First-principles data

RPBE on rescaled r2SCAN geometries predicts that hydrogen at an interstitial site in CoSi2 (Fm-3m, No. 225) (under 1 bar of H2, if no compound forms) (remark: not checked against measurements) has a log10 of the solubility in H atoms per host atom (100 °C) of -16.7, a log10 of the solubility in H atoms per host atom (400 °C) of -10.5 and a log10 of the solubility in H atoms per host atom (800 °C) of -7.6. r²SCAN gives hydrogen at an interstitial site in NbSi2 (P6_222, No. 180) (under 1 bar of H2, if no compound forms) (remark: not checked against measurements) a log10 of the solubility in H atoms per host atom (100 °C) of -14.4, a log10 of the solubility in H atoms per host atom (400 °C) of -9.6 and a log10 of the solubility in H atoms per host atom (800 °C) of -7.4.